CuAsN2 (110) surface [I-42d], 6.4-Å-thick slab | LDA | mean nearest-neighbour distance 1.820 angstrom | z_max − z_min of the slab's atomic positions 5.225 angstrom | min. internuclear distance 1.786 angstrom
fluorite-type CoSi2 (111) surface [Fm-3m], 15.5-Å-thick slab | PBE | mean nearest-neighbour distance 2.307 angstrom | z_max − z_min of the slab's atomic positions 13.70 angstrom | min. internuclear distance 2.286 angstrom
gamma′-Ni3Al (111) surface [Pm-3m], 4.1-Å-thick slab | PBEsol | mean nearest-neighbour distance 2.423 angstrom | z_max − z_min of the slab's atomic positions 2.229 angstrom | min. internuclear distance 2.398 angstrom
orthorhombic SrHfO3 (100) surface [Pnma], 11.5-Å-thick slab | PBEsol | mean nearest-neighbour distance 2.100 angstrom | z_max − z_min of the slab's atomic positions 10.51 angstrom | min. internuclear distance 1.923 angstrom
ordered InP0.8As0.2 (100) surface [Imm2], 4.2-Å-thick slab | PBE | mean nearest-neighbour distance 2.523 angstrom | z_max − z_min of the slab's atomic positions 3.020 angstrom | min. internuclear distance 2.507 angstrom
CoIr2 [P-3m1], (0001) surface, 12.7 Å film | PBEsol | mean nearest-neighbour distance 2.540 angstrom | z_max − z_min of the slab's atomic positions 10.37 angstrom | min. internuclear distance 2.527 angstrom
Cs3Rb3Cl3IBr2 (100) surface [Cmm2], 8.7-Å-thick slab | PBEsol | mean nearest-neighbour distance 3.425 angstrom | z_max − z_min of the slab's atomic positions 6.504 angstrom | min. internuclear distance 3.278 angstrom
Fe2PtPd [P4/mmm], (110) surface, 5.8 Å film | PBE | mean nearest-neighbour distance 2.633 angstrom | z_max − z_min of the slab's atomic positions 3.882 angstrom | min. internuclear distance 2.587 angstrom
CoCu [P63/mmc], (10-10) surface, 6.4 Å film | PBEsol | mean nearest-neighbour distance 2.399 angstrom | z_max − z_min of the slab's atomic positions 5.081 angstrom | min. internuclear distance 2.312 angstrom
Hf2Al3 (100) surface [Fdd2], 7.1-Å-thick slab | r2SCAN | mean nearest-neighbour distance 2.710 angstrom | z_max − z_min of the slab's atomic positions 6.095 angstrom | min. internuclear distance 2.586 angstrom
LiAl3, (111) film, about 12 Å thick, with Mg for the outermost Al | PBEsol | mean nearest-neighbour distance 2.779 angstrom | vertical distance between the top and bottom atoms 9.665 angstrom | nearest-neighbour separation between a substitutional atom and the host film 2.853 angstrom
TaNI [P3m1], two-dimensional (2D) nanosheet, number of layers: 1 | PBE+D3(BJ) | mean nearest-neighbour distance 2.362 angstrom | vertical distance between the top and bottom atoms 8.440 angstrom | length of lattice vector a 3.335 angstrom
PtCu2 [C2/m], (100) surface, 7.9 Å film | PBE | mean nearest-neighbour distance 2.560 angstrom | z_max − z_min of the slab's atomic positions 6.500 angstrom | min. internuclear distance 2.543 angstrom
TlGaSeTe [P63mc], two-dimensional (2D) nanosheet, thickness of 2 layers | PBE+D3(BJ) | mean nearest-neighbour distance 2.656 angstrom | vertical distance between the top and bottom atoms 13.68 angstrom | mean layer spacing 8.371 angstrom
CuTe2Br [P21/c], (010) surface, 9.6 Å film | PBE | mean nearest-neighbour distance 2.506 angstrom | z_max − z_min of the slab's atomic positions 8.852 angstrom | min. internuclear distance 2.364 angstrom
Sc2F3Br3 [R3], sheet, 3 layers | PBE+D3(BJ) | mean nearest-neighbour distance 2.283 angstrom | vertical distance between the top and bottom atoms 13.86 angstrom | mean layer spacing 5.619 angstrom